ordered Ba0.75Ca0.25 (space group Immm) by r²SCAN (remark: metallic, and in good metals electrons carry most of the heat) => ratio of bulk modulus to shear modulus 1.53, longitudinal speed of sound 2.45 km s⁻¹, v_t 1.45 km s⁻¹, mean acoustic wave velocity 1.61 km s⁻¹, Debye temp. 122 K, minimum lattice thermal conductivity κ_min 0.19 W/mK
CaNiAl6 (space group P4/mmm) by r²SCAN (remark: metallic, and in good metals electrons carry most of the heat) => ratio of bulk modulus to shear modulus 1.69, longitudinal speed of sound 7.05 km s⁻¹, v_t 4.05 km s⁻¹, mean acoustic wave velocity 4.50 km s⁻¹, Debye temp. 509 K, minimum lattice thermal conductivity κ_min 1.2 W/mK
ordered Hf0.5Ti0.5Fe (space group P4/mmm) by r²SCAN (remark: metallic, and in good metals electrons carry most of the heat) => ratio of bulk modulus to shear modulus 1.81, longitudinal speed of sound 5.75 km s⁻¹, v_t 3.25 km s⁻¹, mean acoustic wave velocity 3.61 km s⁻¹, Debye temp. 446 K, minimum lattice thermal conductivity κ_min 1.2 W/mK
La2CoRuGe2 (space group P-4m2) by r²SCAN (remark: metallic, and in good metals electrons carry most of the heat) => ratio of bulk modulus to shear modulus 1.77, longitudinal speed of sound 3.91 km s⁻¹, v_t 2.22 km s⁻¹, mean acoustic wave velocity 2.47 km s⁻¹, Debye temp. 265 K, minimum lattice thermal conductivity κ_min 0.60 W/mK